Simulation summary

ωB97M-V//ωB97X-D3(BJ) predicts that gaseous SbCl2(OtBu) (name: (tert-butoxo)dichloroantimony) has a O 2p share of the orbital emptied by vertical ionization of 42 %, a C 2p share of the orbital emptied by vertical ionization of 19 %, a Cl 3p share of the orbital emptied by vertical ionization of 17 %, a Sb 5p share of the orbital emptied by vertical ionization of 9 %, a Sb 5s share of the orbital emptied by vertical ionization of 6 % and a root-mean-square radius of the orbital emptied by vertical ionization of 2.2 Å.